{"compound": "MnRu₂Ga₃", "space_group": "P4/mmm, no. 123", "method": "r2SCAN", "maximum on-site magnetic moment [μ_B]": 3.60, "μ_0M_s [T]": 0.00, "unsigned degree of spin polarisation at EF [%]": 0.00, "magnetic energy difference ΔE = E_other − EFM (lowest-energy other order) [meV per magnetic atom]": -108}
{"compound": "Mn₂Pt₂Cu₃", "space_group": "C2/m, no. 12", "method": "r2SCAN", "maximum on-site magnetic moment [μ_B]": 3.94, "μ_0M_s [T]": 0.00, "unsigned degree of spin polarisation at EF [%]": 0.00, "magnetic energy difference ΔE = E_other − EFM (lowest-energy other order) [meV per magnetic atom]": -114}
{"compound": "Pa₂UTa₃C₆", "space_group": "P6₃/mcm, no. 193", "method": "r2SCAN", "maximum on-site magnetic moment [μ_B]": 1.02, "μ_0M_s [T]": 0.09, "unsigned degree of spin polarisation at EF [%]": 50, "magnetic energy difference ΔE = E_other − EFM (lowest-energy other order) [meV per magnetic atom]": 17}
{"compound": "MoSn₁₅Ge₁₆Si₃₁N", "space_group": "P1, no. 1", "method": "r2SCAN", "remark": "the magnetic order is undecided", "maximum on-site magnetic moment [μ_B]": 1.29, "μ_0M_s [T]": 0.02, "magnetic energy difference ΔE = E_other − EFM (lowest-energy other order) [meV per magnetic atom]": 0.0}
{"compound": "Cu₂NiAlS₄", "space_group": "Pc, no. 7", "method": "r2SCAN", "maximum on-site magnetic moment [μ_B]": 1.33, "μ_0M_s [T]": 0.00, "magnetic energy difference ΔE = E_other − EFM (lowest-energy other order) [meV per magnetic atom]": -12}
{"compound": "Ni8O7", "space_group": "Fm-3m", "method": "r2SCAN", "maximum on-site magnetic moment [μ_B]": 1.57, "μ_0M_s [T]": 0.00, "magnetic energy difference ΔE = E_other − EFM (lowest-energy other order) [meV per magnetic atom]": -161}
{"compound": "CeRu₂P₂", "space_group": "I4/mmm, no. 139", "method": "r2SCAN", "remark": "the magnetic order is undecided", "maximum on-site magnetic moment [μ_B]": 0.71, "μ_0M_s [T]": 0.09, "unsigned degree of spin polarisation at EF [%]": 30, "magnetic energy difference ΔE = E_other − EFM (lowest-energy other order) [meV per magnetic atom]": 2}
{"compound": "La₂₄MnPdCu₂₂Bi₃₂", "space_group": "I-4, no. 82", "method": "r2SCAN+rVV10", "remark": "the magnetic order is undecided", "maximum on-site magnetic moment [μ_B]": 4.10, "μ_0M_s [T]": 0.03, "magnetic energy difference ΔE = E_other − EFM (lowest-energy other order) [meV per magnetic atom]": -1}
{"compound": "FeCrO(PO₄)", "space_group": "Pnnm, no. 58", "method": "r2SCAN+U", "maximum on-site magnetic moment [μ_B]": 3.35, "μ_0M_s [T]": 0.00, "magnetic energy difference ΔE = E_other − EFM (lowest-energy other order) [meV per magnetic atom]": -50}
{"compound": "Fe₁₀Pt₁₇Al₃", "space_group": "P-1, no. 2", "method": "r2SCAN", "maximum on-site magnetic moment [μ_B]": 3.32, "μ_0M_s [T]": 0.98, "unsigned degree of spin polarisation at EF [%]": 44, "magnetic energy difference ΔE = E_other − EFM (lowest-energy other order) [meV per magnetic atom]": 21.1}
{"compound": "Ca₈PbCu₇F₃₂", "space_group": "Cmmm, no. 65", "method": "PBEsol", "maximum on-site magnetic moment [μ_B]": 0.70, "μ_0M_s [T]": 0.00, "magnetic energy difference ΔE = E_other − EFM (lowest-energy other order) [meV per magnetic atom]": -3}
{"compound": "CoNi₂Zn", "space_group": "P4/mmm, no. 123", "method": "r2SCAN", "maximum on-site magnetic moment [μ_B]": 2.09, "μ_0M_s [T]": 0.00, "unsigned degree of spin polarisation at EF [%]": 0.00, "magnetic energy difference ΔE = E_other − EFM (lowest-energy other order) [meV per magnetic atom]": -11}
{"compound": "FeCo₂As₃", "space_group": "Pnma, no. 62", "method": "r2SCAN", "maximum on-site magnetic moment [μ_B]": 1.92, "μ_0M_s [T]": 0.08, "unsigned degree of spin polarisation at EF [%]": 42, "magnetic energy difference ΔE = E_other − EFM (lowest-energy other order) [meV per magnetic atom]": -53}
{"compound": "MoNi₁₄Si", "space_group": "P4/mmm, no. 123", "method": "r2SCAN", "remark": "the magnetic order is undecided", "maximum on-site magnetic moment [μ_B]": 0.92, "μ_0M_s [T]": 0.00, "unsigned degree of spin polarisation at EF [%]": 0.00, "magnetic energy difference ΔE = E_other − EFM (lowest-energy other order) [meV per magnetic atom]": -3}
{"compound": "LiCoH₃", "space_group": "Pm-3m, no. 221", "method": "r2SCAN", "maximum on-site magnetic moment [μ_B]": 0.89, "μ_0M_s [T]": 0.35, "unsigned degree of spin polarisation at EF [%]": 100, "magnetic energy difference ΔE = E_other − EFM (lowest-energy other order) [meV per magnetic atom]": 24}
{"compound": "Ni₁₃MnO₁₄", "space_group": "P-1, no. 2", "method": "r2SCAN+U", "maximum on-site magnetic moment [μ_B]": 4.17, "μ_0M_s [T]": 0.13, "magnetic energy difference ΔE = E_other − EFM (lowest-energy other order) [meV per magnetic atom]": -104}
{"compound": "Zn8Ti12N9", "space_group": "P-3", "method": "r2SCAN", "maximum on-site magnetic moment [μ_B]": 0.94, "μ_0M_s [T]": 0.00, "unsigned degree of spin polarisation at EF [%]": 0.00, "magnetic energy difference ΔE = E_other − EFM (lowest-energy other order) [meV per magnetic atom]": -15}
{"compound": "Ag₂Cu₂TeO₆", "space_group": "C2/m, no. 12", "method": "r2SCAN", "maximum on-site magnetic moment [μ_B]": 0.65, "μ_0M_s [T]": 0.00, "magnetic energy difference ΔE = E_other − EFM (lowest-energy other order) [meV per magnetic atom]": -12}
{"compound": "La7RhTi7NbSb8O48", "space_group": "P3", "method": "r2SCAN", "remark": "the magnetic order is undecided", "maximum on-site magnetic moment [μ_B]": 2.26, "μ_0M_s [T]": 0.04, "magnetic energy difference ΔE = E_other − EFM (lowest-energy other order) [meV per magnetic atom]": 0.0}
{"compound": "HfMnPb", "space_group": "P4/nmm", "method": "r2SCAN", "maximum on-site magnetic moment [μ_B]": 3.58, "μ_0M_s [T]": 0.00, "unsigned degree of spin polarisation at EF [%]": 0.00, "magnetic energy difference ΔE = E_other − EFM (lowest-energy other order) [meV per magnetic atom]": -189.2}
{"compound": "RbNi₆In₄", "space_group": "P-3m1, no. 164", "method": "r2SCAN+rVV10", "remark": "the magnetic order is undecided", "maximum on-site magnetic moment [μ_B]": 0.33, "μ_0M_s [T]": 0.10, "unsigned degree of spin polarisation at EF [%]": 22, "magnetic energy difference ΔE = E_other − EFM (lowest-energy other order) [meV per magnetic atom]": 0.0}
{"compound": "Mn2Sc3AlO8", "space_group": "P21/m", "method": "r2SCAN+U", "maximum on-site magnetic moment [μ_B]": 4.30, "μ_0M_s [T]": 0.00, "magnetic energy difference ΔE = E_other − EFM (lowest-energy other order) [meV per magnetic atom]": -26}
{"compound": "Co4Sn7Ge", "space_group": "Amm2", "method": "r2SCAN", "maximum on-site magnetic moment [μ_B]": 0.57, "μ_0M_s [T]": 0.00, "unsigned degree of spin polarisation at EF [%]": 0.00, "magnetic energy difference ΔE = E_other − EFM (lowest-energy other order) [meV per magnetic atom]": -17}
{"compound": "KVTe₂", "space_group": "C2/m, no. 12", "method": "r2SCAN+rVV10", "remark": "the magnetic order is undecided", "maximum on-site magnetic moment [μ_B]": 2.14, "μ_0M_s [T]": 0.21, "unsigned degree of spin polarisation at EF [%]": 77, "magnetic energy difference ΔE = E_other − EFM (lowest-energy other order) [meV per magnetic atom]": 2}